rhombohedral Sc$_{2}$Ga$_{2}$Te [R$\bar{3}$m, no. 166]
functional: r2SCAN
plasma energy: 2.4 eV
root mean square Fermi speed: 0.54 ×10⁶ m/s
coupling weighted logarithmic mean phonon energy: 19 meV
coupling weighted root mean square phonon energy: 22 meV
lambda times mean square phonon energy: 51 meV²
phonon energy below which half of lambda lies: 23 meV